Computed values

formula	system	method	remark	result
clean Rh(111)	Mo atom (in MoO2; bonded to 2 O, and to 3 Rh of the surface) of the adsorbed product of the step MoO2Cl* → MoO2* + Cl* (earlier: MoO2Cl2 dissociates at its bond to Cl), at a coverage of 1.01/nm²	r2SCAN on r2SCAN+rVV10 geometries	the product may have lower forms	Bader charge of Mo (ground state) 1.86 e; Bader charge of Mo (with the core hole, counting its charge) 1.41 e; adsorbate's gain of Bader electrons with the core hole (which overstates the charge transfer) 1.22
an isolated pair of neutral Be and La atoms	lowest electronic state found, head-on collision, by centre-of-mass energy	scalar-relativistic MP2	not checked against measurements	distance of closest approach (at 1 eV) 2.007 Å; distance of closest approach (at 10 eV) 1.427 Å; distance of closest approach (at 30 eV) 1.150 Å; distance of closest approach (at 100 eV) 0.841 Å; distance of closest approach (at 1000 eV) 0.3839 Å; distance of closest approach (at 3000 eV) 0.239 Å
freestanding Hf$_{0.5}$Zr$_{0.5}$O$_{2}$ membrane with (100) faces and 6 cation layers, derived from the polar oIII polymorph (Pca2_1)	polar axis c, Hf and Zr in alternate planes, 1×2 cell, bare, doped with 1 Ge for Hf per 51 Å² cell, dopants in the second cation layer at the face with the lower vacuum level before doping	one-shot HSE06 on r2SCAN+rVV10 orbitals and geometries	not checked against measurements	solution energy (taking up rutile GeO2 and giving off monoclinic HfO2) -0.096 eV per Ge
amorphous SiO2 with 4.1 OH per nm²	reaction [C2H3O2]* + Hf(NMe2)4 → NMe2* + [C2H3O2]Hf(NMe2)3 (Hf(NMe2)4 = tetrakis(dimethylamido)hafnium) at a full inhibitor layer of acetic acid (bound by AcOH + OH* → C2H3O2* + H2O; 3.4 per nm²), less one molecule per cell,, 1.45 nm² cell	r2SCAN+rVV10	not checked against measurements; one patch of a glass that a learned potential made; the slab has a lower form	reaction energy (from the separated reactants to the adsorbed products) -1.61 eV; reaction energy (from the separated reactants to the separated products) -0.63 eV
clean (100) surface of silicon with p(2×2) ordering of buckled dimers	surface Si atom (bonded to 3 Si, and to C of the adsorbate; 0.5 Å below the adsorbate-free surface's top heavy atom) beside reacted Mo(CO)6 (split into C5MoO5 (on Si) and CO (on Si)), at a coverage of 0.85/nm²	HSE06 ΔSCF on r2SCAN+rVV10 geometries	its lab check passed, but had no case like this; other products may be lower	core-level Si 2p3/2 binding energy (from the vacuum level of the adsorbate-free surface, calibrated to one measured line) 105.35 eV; core-level Si 2p3/2 binding-energy shift (relative to the substrate's own line) 1.06 eV
AlCl3 precursor or reactant on an unpassivated α-MoO3(010) surface	coverage 0.77 × 10¹⁴ cm⁻², molecular state	r2SCAN+rVV10	not checked against measurements	adsorption energy (against half a free Al2Cl6 molecule) -0.38 eV
pseudomorphic Ag on clean cubic TaN(100)	-	PBEsol	the same calculation in r2SCAN+rVV10 missed its lab check on wetting; depends on the slab's thickness, as the crystal is unstable; a soft, vacancy-free slab, unlike the real crystal; the slab's layers can slide, which moves energies by 0.2 eV	energy per atom to add monolayer 1 from the unstrained bulk metal (negative if it wets) 0.53 eV; energy per atom to add monolayer 2 from the unstrained bulk metal 0.00 eV; change in surface energy from the first monolayer, against the bulk metal 0.89 J/m²; binding energy per atom of the first monolayer against free atoms (positive if bound) 2.56 eV
the gas-phase dissociative ionization e⁻ + V(O)Me2 → VMe2⁺ (rearranged) + O + 2 e⁻	-	PBE0-D3(BJ)//ωB97X-D3(BJ)	not checked against measurements	thermochemical threshold energy at 0 K 12.65 eV